[r²SCAN+rVV10] bare Ru(0001), reaction Hf(OtBu)4 → Hf(OtBu)3* + OtBu* (Hf(OtBu)4 = tetrakis(tert-butoxo)hafnium) at a full inhibitor layer of aniline (bound by aniline → C6H6N* + ½ H2; 1.9 per nm²), less one molecule per cell,, 1.57 nm² cell: q_Bader of the reacting Ru atom at the transition state = 0.22 e, q_Bader of the reacting Hf atom at the transition state = 2.41 e, q_Bader of the reacting O atom at the transition state = -1.11 e
[r²SCAN+rVV10] amorphous-like RuO₂ layer on Ru(0001) with 3.8 surface OH per nm² (modelling Ru's native oxide), reaction HfCl4 → HfCl3* + Cl* at a full inhibitor layer of acetylacetone (enol) (bound by Hacac + OH* → C5H7O2* + H2O; 2.5 per nm²), 1.57 nm² cell (remark: one patch of a glass that a learned potential made): q_Bader of the reacting Ru atom at the transition state = 1.31 e, q_Bader of the reacting O atom at the transition state = -1.12 e, q_Bader of the reacting Hf atom at the transition state = 2.57 e, q_Bader of the reacting Cl atom at the transition state = -0.49 e
[r²SCAN+rVV10] clean Cu(111), reaction Ru(EtCp)2 → Ru(EtCp)* + EtCp* (Ru(EtCp)2 = bis(ethylcyclopentadienyl)ruthenium) at a full inhibitor layer of iodoethane (bound by EtI → C2H5* + I*; 2.7 per nm²), less one molecule per cell,, 1.48 nm² cell (remark: an unconfirmed saddle; the inhibitors move aside, over an unknown barrier): q_Bader of the reacting Ru atom at the transition state = 0.39 e
[r²SCAN+rVV10] bare Mo(110), reaction Ru(tmm)(CO)3 → Ru(tmm)(CO)2* + CO* (Ru(tmm)(CO)3 = tricarbonyl(trimethylenemethane)ruthenium) at a full inhibitor layer of trimethoxy(propyl)silane (bound by Si(nPr)(OMe)3 → SiC5H13O2* + CH2O* + ½ H2; 2.0 per nm²), less one molecule per cell,, 1.54 nm² cell (remark: the inhibitors move aside, over an unknown barrier): q_Bader of the reacting Ru atom at the transition state = 0.39 e, q_Bader of the reacting C atom at the transition state = 0.43 e
[r²SCAN+rVV10] bare W(110), reaction Ru(dmbd)(CO)3 → Ru(dmbd)(CO)2* + CO* (dissociative adsorption; dmbd = 2,3-dimethylbutadiene), 1.13 nm² cell: Bader charge of reacting Ru (TS) = 0.55 e, Bader charge of reacting C (TS) = 0.21 e